Relaxed structures from a DFT study of O on As's site next to Si on Ga's site in GaAs (F-43m)

They can include metastable forms, forms that only their symmetry keeps from distorting, and reference structures, such as a clean host or a free molecule. Many lattices were held, and may come from another functional. Learned potentials proposed many of the starting structures, and made any amorphous part.

A supercell with the defect (31 As, 31 Ga, 1 O and 1 Si atoms), relaxed in r2SCAN:
64
Lattice="0 0 -11.3358 11.3362 0 0 0 -11.3362 0" pbc="T T T"
Ga 5.741 -11.328 -11.313
Ga 8.535 -8.49 -11.321
Ga 5.634 -5.703 -11.324
Ga 8.431 -2.903 -11.267
As 1.302 -10.124 -10.12
As 1.463 -4.097 -10.073
As 7.121 -9.892 -9.887
As 4.19 -7.123 -9.937
As 9.966 -7.074 -9.914
As 7.021 -4.306 -9.864
As 4.293 -1.371 -9.907
As 9.865 -1.446 -9.926
Ga 2.782 -11.309 -8.565
Ga 0.026 -8.584 -8.568
Ga 2.804 -5.618 -8.551
Ga 5.652 -8.481 -8.507
Ga 8.525 -5.681 -8.488
Ga 0.013 -2.816 -8.545
Ga 5.634 -2.846 -8.467
Ga 8.524 -0.001 -8.472
As 4.219 -9.919 -7.121
As 9.976 -9.938 -7.051
As 1.408 -7.094 -7.078
As 7.087 -7.086 -7.084
As 9.966 -4.254 -7.096
As 1.422 -1.409 -7.095
As 7.085 -1.43 -7.075
As 4.191 -4.233 -7.045
Ga 5.668 -11.296 -5.71
Ga 8.536 -8.488 -5.683
Ga 5.651 -5.664 -5.687
Ga 8.536 -2.849 -5.678
Ga 2.847 -8.547 -5.623
Ga 0.026 -5.602 -5.588
Ga 2.759 -2.822 -5.596
Ga 0.042 -0.039 -5.599
As 7.064 -9.878 -4.291
As 7.121 -4.283 -4.278
As 9.976 -7.119 -4.234
As 4.217 -7.05 -4.249
As 4.306 -1.408 -4.246
As 9.899 -1.413 -4.223
As 1.558 -10.107 -4.063
As 1.301 -4.05 -4.047
Ga 8.466 -11.29 -2.877
Ga 5.666 -8.461 -2.873
Ga 2.781 -5.604 -2.859
Ga 0.041 -8.571 -2.796
Ga 8.524 -5.699 -2.834
Ga 5.742 -2.857 -2.843
Si 3.052 -0.206 -2.629
Ga 11.233 -2.432 -2.394
O 2.492 -1.284 -1.556
As 4.294 -4.263 -1.462
As 4.305 -9.926 -1.425
As 9.9 -9.946 -1.419
As 1.42 -7.075 -1.424
As 7.083 -7.095 -1.405
As 9.865 -4.244 -1.389
As 7.119 -1.423 -1.411
Ga 11.233 -0.44 -0.402
Ga 2.999 -2.627 -0.207
Ga 2.758 -8.573 -0.012
Ga 0.011 -5.625 -0.017

A supercell with the defect (31 As, 31 Ga, 1 O and 1 Si atoms), relaxed in HSE06:
64
Lattice="0 0 -11.3358 11.3362 0 0 0 -11.3362 0" pbc="T T T"
Ga 5.742 -11.328 -11.313
Ga 8.537 -8.49 -11.322
Ga 5.633 -5.701 -11.324
Ga 8.432 -2.902 -11.267
As 1.296 -10.128 -10.122
As 1.466 -4.094 -10.075
As 7.122 -9.891 -9.888
As 4.191 -7.124 -9.937
As 9.965 -7.073 -9.914
As 7.019 -4.304 -9.865
As 4.29 -1.371 -9.911
As 9.864 -1.446 -9.922
Ga 2.781 -11.31 -8.566
Ga 0.028 -8.585 -8.569
Ga 2.802 -5.619 -8.551
Ga 5.654 -8.481 -8.506
Ga 8.525 -5.679 -8.488
Ga 0.014 -2.817 -8.546
Ga 5.631 -2.845 -8.468
Ga 8.525 0.001 -8.469
As 4.217 -9.918 -7.123
As 1.408 -7.094 -7.077
As 7.088 -7.086 -7.083
As 9.968 -4.254 -7.096
As 1.423 -1.411 -7.094
As 7.084 -1.43 -7.075
As 9.979 -9.936 -7.049
As 4.19 -4.233 -7.046
Ga 5.667 -11.295 -5.712
Ga 8.54 -8.486 -5.68
Ga 5.654 -5.663 -5.686
Ga 8.539 -2.848 -5.678
Ga 2.846 -8.548 -5.623
Ga 0.029 -5.602 -5.585
Ga 2.757 -2.825 -5.593
Ga 0.046 -0.039 -5.598
As 7.063 -9.877 -4.293
As 4.215 -7.048 -4.252
As 7.122 -4.282 -4.279
As 9.98 -7.12 -4.231
As 4.306 -1.407 -4.246
As 9.9 -1.411 -4.223
As 1.564 -10.111 -4.059
As 1.297 -4.048 -4.043
Ga 8.464 -11.29 -2.879
Ga 5.664 -8.46 -2.875
Ga 2.78 -5.605 -2.859
Ga 0.045 -8.572 -2.791
Ga 8.525 -5.699 -2.833
Ga 5.742 -2.857 -2.843
Si 3.053 -0.207 -2.633
Ga 11.229 -2.431 -2.39
O 2.488 -1.287 -1.57
As 4.292 -4.261 -1.464
As 4.302 -9.929 -1.426
As 9.898 -9.946 -1.421
As 1.423 -7.075 -1.42
As 7.082 -7.095 -1.405
As 9.866 -4.246 -1.387
As 7.119 -1.422 -1.412
Ga 11.227 -0.443 -0.401
Ga 2.994 -2.621 -0.218
Ga 2.757 -8.578 -0.008
Ga 0.013 -5.625 -0.013

A supercell with the defect (31 As, 31 Ga, 1 O and 1 Si atoms), relaxed in PBEsol:
64
Lattice="0 0 -11.3358 11.3362 0 0 0 -11.3362 0" pbc="T T T"
Ga 5.745 -11.331 -11.312
Ga 8.541 -8.491 -11.322
Ga 5.629 -5.704 -11.324
Ga 8.431 -2.905 -11.265
As 1.293 -10.129 -10.124
As 1.461 -4.091 -10.079
As 7.124 -9.891 -9.888
As 4.185 -7.125 -9.938
As 9.97 -7.072 -9.915
As 7.015 -4.307 -9.863
As 4.29 -1.37 -9.907
As 9.866 -1.441 -9.931
Ga 2.783 -11.304 -8.565
Ga 0.024 -8.586 -8.567
Ga 2.799 -5.615 -8.555
Ga 5.654 -8.479 -8.51
Ga 8.526 -5.679 -8.491
Ga 0.013 -2.812 -8.547
Ga 5.629 -2.847 -8.464
Ga 8.526 0 -8.469
As 4.22 -9.915 -7.122
As 1.406 -7.089 -7.082
As 7.09 -7.086 -7.085
As 9.97 -4.254 -7.099
As 1.425 -1.408 -7.098
As 7.085 -1.431 -7.075
As 9.98 -9.94 -7.048
As 4.185 -4.233 -7.044
Ga 5.666 -11.295 -5.709
Ga 8.537 -8.49 -5.683
Ga 5.655 -5.661 -5.69
Ga 8.542 -2.848 -5.678
Ga 2.846 -8.542 -5.626
Ga 0.024 -5.603 -5.585
Ga 2.753 -2.823 -5.592
Ga 0.048 -0.039 -5.596
As 7.068 -9.881 -4.29
As 4.221 -7.047 -4.253
As 7.124 -4.282 -4.279
As 9.978 -7.122 -4.233
As 4.305 -1.414 -4.244
As 9.914 -1.422 -4.218
As 1.566 -10.102 -4.067
As 1.29 -4.046 -4.041
Ga 8.477 -11.294 -2.876
Ga 5.666 -8.463 -2.875
Ga 2.782 -5.603 -2.866
Ga 0.046 -8.572 -2.795
Ga 8.524 -5.702 -2.834
Ga 5.744 -2.857 -2.839
Si 3.043 -0.206 -2.627
Ga 11.259 -2.437 -2.388
O 2.436 -1.282 -1.552
As 4.29 -4.26 -1.463
As 9.913 -9.952 -1.413
As 4.305 -9.926 -1.419
As 1.423 -7.072 -1.427
As 7.083 -7.095 -1.404
As 9.866 -4.24 -1.393
As 7.125 -1.422 -1.412
Ga 11.26 -0.444 -0.397
Ga 2.986 -2.621 -0.211
Ga 2.753 -8.577 -0.012
Ga 0.012 -5.623 -0.02

A supercell with the defect (31 As, 31 Ga, 1 O and 1 Si atoms), relaxed in RPBE:
64
Lattice="0 0 -11.3358 11.3362 0 0 0 -11.3362 0" pbc="T T T"
Ga 5.748 -11.33 -11.318
Ga 8.547 -8.494 -11.321
Ga 5.623 -5.708 -11.325
Ga 8.432 -2.91 -11.26
As 1.282 -10.146 -10.139
As 1.459 -4.091 -10.079
As 7.124 -9.891 -9.886
As 4.176 -7.13 -9.939
As 9.973 -7.074 -9.912
As 7.009 -4.31 -9.86
As 4.29 -1.367 -9.909
As 9.869 -1.438 -9.93
Ga 2.777 -11.3 -8.57
Ga 0.032 -8.595 -8.574
Ga 2.792 -5.615 -8.556
Ga 8.528 -11.334 -8.466
Ga 5.653 -8.476 -8.511
Ga 8.527 -5.679 -8.49
Ga 0.011 -2.81 -8.544
Ga 5.623 -2.846 -8.461
As 4.215 -9.912 -7.126
As 1.403 -7.093 -7.081
As 7.09 -7.086 -7.084
As 9.974 -4.257 -7.097
As 1.429 -1.409 -7.096
As 7.088 -1.433 -7.072
As 9.989 -9.943 -7.045
As 4.176 -4.232 -7.04
Ga 5.667 -11.291 -5.715
Ga 8.545 -8.487 -5.686
Ga 5.653 -5.659 -5.694
Ga 8.548 -2.85 -5.675
Ga 2.839 -8.545 -5.625
Ga 0.033 -5.599 -5.578
Ga 2.75 -2.823 -5.581
Ga 0.054 -0.043 -5.591
As 7.071 -9.879 -4.293
As 4.215 -7.043 -4.257
As 7.124 -4.283 -4.279
As 9.987 -7.126 -4.232
As 4.305 -1.405 -4.245
As 9.925 -1.43 -4.21
As 1.574 -10.108 -4.06
As 1.279 -4.032 -4.026
Ga 8.485 -11.289 -2.879
Ga 5.668 -8.456 -2.881
Ga 2.777 -5.599 -2.871
Ga 0.052 -8.576 -2.791
Ga 8.527 -5.705 -2.837
Ga 5.749 -2.849 -2.84
Si 3.044 -0.193 -2.639
Ga 11.274 -2.424 -2.362
O 2.407 -1.263 -1.571
As 4.289 -4.259 -1.468
As 9.925 -9.959 -1.404
As 4.306 -9.925 -1.429
As 1.429 -7.072 -1.424
As 7.086 -7.097 -1.403
As 9.868 -4.241 -1.396
As 7.135 -1.421 -1.411
Ga 11.276 -0.471 -0.411
Ga 2.979 -2.63 -0.203
Ga 2.75 -8.588 -0.012
Ga 0.01 -5.626 -0.022
